Calculated properties

a slab model of the orthorhombic Pca21 Hf0.5Zr0.5O2 (001) surface (free-standing, 6 cation layers) (polar axis c, Hf and Zr in alternate planes, 1×2 cell, with 2 × (OH⁻ added on the positive face and H⁺ added on the negative face), doped with 1 Si for Hf per 53 Å² cell, dopants in the outermost cation layer at the polarization's positive face) was studied in LDA on r2SCAN+rVV10 geometries (remark: not checked against measurements), where its solution energy (taking up α-cristobalite and giving off monoclinic HfO2) equals -0.138 eV per Si.
Within one-shot HSE06 on r2SCAN+rVV10 orbitals and geometries, a slab model of the monoclinic HfO2 (-111) surface (P21/c, free-standing, 6 cation layers) (2×1 cell, bare, doped with 1 Si for Hf per 87 Å² cell, dopants in the middle layers) (remark: not checked against measurements) is found to have a solution energy (taking up α-cristobalite and giving off monoclinic HfO2) of 2.408 eV per Si.